We ran DFT-r2SCAN on monoclinic Hg2Mo2O7 [P2/c] and found that its r2SCAN high-frequency relative permittivity is 5.37.
When monoclinic KLiZnO2 [C2/m] is calculated with DFT-r2SCAN, the r2SCAN high-frequency relative permittivity is 3.19.
We ran DFT-r2SCAN on Cs2BeSiO4 [F-43m] and found that its r2SCAN high-frequency relative permittivity is 3.27.
When rhombohedral Na4Sn2Si3O12 [R-3c] is calculated with DFT-r2SCAN, the r2SCAN high-frequency relative permittivity is 2.75.
When cubic ordered CsI0.25Cl0.75 [Im-3m] is calculated with DFT-r2SCAN, the r2SCAN high-frequency relative permittivity is 2.86.
We ran DFT-r2SCAN on hexagonal Li2AlON [P63mc] and found that its r2SCAN high-frequency relative permittivity is 3.48.
When pyrochlore Ca2Sb2O7 is calculated with DFT-r2SCAN, the r2SCAN high-frequency relative permittivity is 3.91.
We ran DFT-r2SCAN on KNa2AlV2O8 [P-3m1] and found that its r2SCAN high-frequency relative permittivity is 3.25.
We ran DFT-r2SCAN on monoclinic Cu2GeI4 [P2/m] and found that its r2SCAN high-frequency relative permittivity is 6.55.
When SrCaHg2O4 [R-3m] is calculated with DFT-r2SCAN, the r2SCAN high-frequency relative permittivity is 3.74.
When tetragonal TaBO4 [I41/amd] is calculated with DFT-r2SCAN, the r2SCAN high-frequency relative permittivity is 4.78.
We ran DFT-r2SCAN on cubic perovskite CsCaCl3 [Pm-3m] and found that its r2SCAN high-frequency relative permittivity is 2.66.